DFT results

1. Mg<sub>3</sub>KCs<sub>4</sub>F<sub>12</sub> [#229]: r²SCAN field gradient Vzz (Cs) 4.93 ×10²¹ V/m², field gradient's asymmetry (Cs) 0.00, quadrupole coupling size (Cs) 0.409 MHz, highest NQR line (Cs) 0.088 MHz, field gradient Vzz (K) 0.00 ×10²¹ V/m², field gradient Vzz (Mg) -3.95 ×10²¹ V/m²
2. CuNi<sub>6</sub>Fe<sub>3</sub> [#11]: r²SCAN magnetic moment 1.33 μB/atom